First-principles data

r2SCAN predicts that double perovskite Ba$_2$InNbO$_6$ has a density of 6.70 g/cm³, an energy above competing phases of -61 meV/atom and a cohesive energy of 5.90 eV/atom.
r2SCAN+rVV10 predicts that Ba$_3$La$_8$CdSe$_{16}$ (P-4) has a density of 6.17 g/cm³, an energy above competing phases of 27 meV/atom and a cohesive energy of 5.27 eV/atom.
r2SCAN+rVV10 predicts that TaPt (P4/mmm) has a density of 19.55 g/cm³, an energy above competing phases of -22 meV/atom, a cohesive energy of 7.93 eV/atom and a states at Fermi level of 0.49 per eV per atom.
PBEsol predicts that CuAl (Pm-3m) has a density of 5.83 g/cm³ and a states at Fermi level of 0.30 per eV per atom. When CuAl (η, C2/m) is measured, the density is 5.31 g/cm³.
r2SCAN predicts that Heusler ScCo$_2$Sn has a density of 7.78 g/cm³, an energy above competing phases of -17 meV/atom, a cohesive energy of 4.55 eV/atom and a states at Fermi level of 0.26 per eV per atom.
r2SCAN gives CrGe$_2$ (I4/mmm) a density of 8.02 g/cm³, an energy above competing phases of 217 meV/atom, a cohesive energy of 3.54 eV/atom and a states at Fermi level of 0.08 per eV per atom.
r2SCAN+D4 predicts that W2O5Cl2 (C2/m) has a density of 5.37 g/cm³ and an energy above competing phases of 9 meV/atom.
r2SCAN+U+rVV10 predicts that CsVBr3 (P63/mmc) has a density of 4.54 g/cm³ and an energy above competing phases of -68 meV/atom.
PBE predicts that SrYSn$_6$ (P4/mmm) has a density of 6.70 g/cm³, an energy above competing phases of 9 meV/atom, a cohesive energy of 3.52 eV/atom and a states at Fermi level of 0.49 per eV per atom.